AuAl$_{2}$ [#225], Cl interstitial (Cl$_{\mathrm{i}}$), p(HCl) = p(H$_{2}$) = 1 bar, assuming no compound formation by r2SCAN+rVV10 on rescaled r2SCAN geometries (remark: not checked against measurements) -> log10 of the solubility in Cl atoms per host atom (100 °C) -45.4, log10 of the solubility in Cl atoms per host atom (400 °C) -26.8, log10 of the solubility in Cl atoms per host atom (800 °C) -18.1
InGaZnO$_{4}$ (amorphous), O atom (neighbours Ga at 1.86 Å (which has 4 O), Zn at 2.03 Å (5 O), In at 2.20 Å (6 O), In at 2.31 Å (6 O); 3.73 Å from the defect) at an O vacancy holding one H (charge +1; as H on metal; the missing O was bonded to 1 In, 2 Ga and 1 Zn; nearest metals Zn at 2.0 Å, Ga at 2.2 Å, In at 2.3 Å, Zn at 3.3 Å and Ga at 3.4 Å) by LAK on r2SCAN geometries (remark: such values missed their lab check; a learned potential made the glass; includes a lasting rearrangement of the glass) -> quadrupole coupling C_Q of ¹⁷O -3.33 MHz, field-gradient asymmetry η 0.59
O vacancy with added H and OH near the interface of HfO2/SiO2 on Si0.75Ge0.25(001) strained to Si, in amorphous SiO$_{2}$, 0.1 Å from interface 1, where SiO$_{2}$ meets the top (001) surface of Si$_{0.75}$Ge$_{0.25}$ by r2SCAN (remark: one site in one model; shallow levels aren't counted; a lower structure may be missing) -> stable charge across the gap of Si0.75Ge0.25 0.00 e
the gas-phase ion-pair formation e⁻ + Ir(Me-amd)(CO) → Ir(Me-amd)⁻ (rearranged) + CO⁺ + e⁻, Me-amd: N,N'-dimethylacetamidinato by r2SCAN-D4//ωB97X-D3(BJ) (remark: not checked against measurements; includes a large, rough spin-orbit shift) -> thermochemical threshold energy at 0 K 16.54 eV